Simulation summary

- GaSbP6 (R3m, rhombohedral), (11-20) slab, 7.3 Å film: r²SCAN computed energy band gap 0.66 eV
- antifluorite Na2O: LDA (remark: doubtful: it includes the strain energy of another functional's geometry) formation energy per atom -1.41 eV per atom; vs experiment: formation enthalpy -414.22 kJ/mol (298.15 K)
- GeSi2N4 (Pm, monoclinic): r2SCAN0 computed max. energy gap near E_F 6.208 eV, computed gap between the highest occupied and lowest unoccupied levels 6.208 eV
- AlGaN2 (P3m1, trigonal), (11-20) slab, 9.5 Å film: PBE electron affinity 3.58 eV